First-principles data

hybrid DFT (HSE06) run on monoclinic LaLu3S6 (lanthanum lutetium sulfide) in P2_1/m finished: theoretical band-gap energy = 1.81 eV
DFT (r2SCAN) run on cubic Cu-Hf-Ga compound Cu2HfGa in Fm-3m finished: theoretical band-gap energy = 0.00 eV
hybrid DFT (HSE06) run on trigonal In36ReSe17Te18 in P3m1 finished: theoretical band-gap energy = 0.87 eV
hybrid DFT (HSE06) run on triclinic K2SnSe3 (potassium tin selenide) in P-1 finished: theoretical band-gap energy = 2.60 eV
DFT (r2SCAN) run on orthorhombic Ba2MoN3 (barium molybdenum nitride) in Cmce finished: theoretical band-gap energy = 0.00 eV
hybrid DFT (HSE06) run on monoclinic Lu2MoO6 (lutetium molybdenum oxide) in C2/c finished: theoretical band-gap energy = 3.45 eV
hybrid DFT (HSE06) run on triclinic La36WMo5O72 (lanthanum tungsten molybdenum oxide) in P-1 finished: theoretical band-gap energy = 3.73 eV
G0W0 with spin-orbit coupling run on Mg2CdTe3 in Cc finished: theoretical band-gap energy = 3.03 eV
QSGW run on orthorhombic CuHg2AlTe4 (copper mercury aluminum telluride) in Pmn2_1 finished: theoretical band-gap energy = 1.27 eV
DD-r2SCANH with spin-orbit coupling run on monoclinic LaSnSe3 (lanthanum tin selenide) in P2_1/c finished: theoretical band-gap energy = 1.95 eV
r2SCAN+rVV10 run on tetragonal AgZn2InS4 (silver zinc indium sulfide) in I-4 finished: theoretical band-gap energy = 1.43 eV; vs observed: Ag0.5In0.5ZnS2 (alloy): optical gap = 1.95 eV (solid solution of ZnS and AgInS2)
hybrid DFT (HSE06) run on monoclinic Bi3InTa4O16 (bismuth indium tantalum oxide) in P2 finished: theoretical band-gap energy = 4.12 eV